CoMo2Ni (space group P4/mmm) by r2SCAN+rVV10 (remark: doubtful) -> mean density of states in a window of roughly ±0.2 eV centred on EF 0.834 states/eV per atom, average electron speed at the Fermi level 3.359 10⁵ m/s
Hg2Pb3Te6Zn (space group Cm) by r²SCAN -> atomic volume 36.0 A^3/atom
CaNNi (space group P4/mmm) by HSE -> mean density of states in a window of roughly ±0.2 eV centred on EF 0.327 states/eV per atom, average electron speed at the Fermi level 7.272 10⁵ m/s
wurtzite SeZn by GGA-PBEsol -> ΔEf -0.67 eV per atom [experimental value: SeZn (F-43m): formation enthalpy -163 kJ/mol (298 K)]
Al4CuIr2 (space group R-3m) by GGA-PBEsol -> atomic volume 14.6 A^3/atom
C4H7BrINSe2 (space group Cc) by GGA-PBEsol -> ΔEf -0.12 eV per atom
AsGeNiZr (space group P4/nmm), under 4 GPa by GGA-PBEsol -> total magnetic moment per atom 0.05 μB per atom
AgMnS4Ti (space group Imma), (001) biaxial strain, ε = -3% by GGA-PBEsol -> atomic volume 18.0 A^3/atom
BiIn2Sb (space group P-4m2) by LDA -> Voigt–Reuss–Hill shear modulus 17.91 GPa, VRH Young's modulus 47.18 GPa, elastic tensor component C11 69.88 GPa, elastic tensor component C12 24.79 GPa, elastic tensor component C13 34.82 GPa, elastic tensor component C33 58.94 GPa
LaOsRuSi2 (space group I-4m2) by TPSS -> mean density of states in a window of roughly ±0.2 eV centred on EF 0.447 states/eV per atom
Co4Ge2Si2Zr3 (space group Immm) by BLYP -> mean density of states in a window of roughly ±0.4 eV centred on EF 0.703 states/eV per atom
C6H12N3OP (space group R3m), under 4 GPa by r²SCAN -> effective mass of electrons 0.93 m_0
OsS2 (space group Pnnm) by r²SCAN -> theoretical density 9.034 g cm⁻³, mean nearest-neighbour (NN) spacing 2.325 Å, unit cell dimension a 4.560 Å, unit-cell parameter b 5.659 Å, lattice parameter c 3.624 Å, mean Os-site bond distance (CN = 6) 2.352 Å [experimental value: OsS2 (cubic, Pa-3): density 9.47 g/cm³]
Ni5Ag3 (space group Pmm2) by AM05 -> calculated energy band gap 0.00 eV
Pt2GeSi (space group P4/nmm) by r²SCAN -> ΔEf -0.50 eV per atom
Cs2O, sheet by WC -> lowest optical phonon frequency at Γ (imaginary shown as negative) 51.43 cm-1